Within GGA-PBEsol, Sn2Si3C4Ge in P3m1 is found to have an elastic constant C33 of 324.7 GPa, an elastic constant C44 of 69.24 GPa, a Poisson's ratio (Hill average) of 0.260, a Vickers hardness (empirical estimate) of 11.76 GPa, a longitudinal speed of sound in a polycrystal of 6.854 km/s and a transverse speed of sound in a polycrystal of 3.905 km/s.

Mo2InKO8 in P-3m1 was studied in GGA-PBEsol, where its elastic constant C33 equals 31.50 GPa, its elastic constant C44 equals 10.94 GPa, its Poisson's ratio (Hill average) equals 0.283, its longitudinal speed of sound in a polycrystal equals 3.763 km/s, its transverse speed of sound in a polycrystal equals 2.069 km/s and its elastic Debye temperature equals 262.8 K.